compound	system	theory	remark	thermochemical threshold E_th(0 K) [eV]
gas-phase dissociative electron attachment e⁻ + Se(tBu)2 → Se(tBu) + tBu⁻	-	r2SCAN-D4//ωB97X-D3(BJ)	not checked against measurements	2.33
gas-phase dissociative electron attachment e⁻ + TaCl3(OiPr)2 → TaCl2(OiPr)2⁻ + Cl	-	B2GP-PLYP-D3(BJ)//ωB97X-D3(BJ)	not checked against measurements; spin-contaminated	3.15
the gas-phase dissociative electron attachment e⁻ + SnF4(CO) → SnF3(CO) + F⁻	-	CCSD(T)//ωB97X-D3(BJ)	not checked against measurements	1.47
gas-phase dissociative ionization e⁻ + IrH(chd) → IrH⁺ + chd + 2 e⁻	chd: 1,3-cyclohexadiene	CCSD(T)//ωB97X-D3(BJ)	not checked against measurements; a large triples correction	11.89